According to r²SCAN, InPdPtSc [F-43m, No. 216] has a frequency of the lowest Γ-point optical mode (negative values denote imaginary frequencies) of 81.03 1/cm.